With an independent-particle absorption spectrum (r2SCAN+rVV10, shifted to HSE06's gap), we obtain for ZnSe6 [C2] (gap: HSE06, wavelength: 589, thickness: 500) a calculated blueshift of the optical absorption onset from the electronic band gap of 0.10 eV, a spread of the absorption onset energy E_onset between polarisations of 0.21 eV, an absorption coefficient at 589 nm of 2.27 per μm, a maximum theoretical power conversion efficiency (PCE) of a solar absorber layer 500 nm thick of 22.2 %, a 589 nm refractive index of 4.31 and a birefringence Δn at 589 nm of 1.236.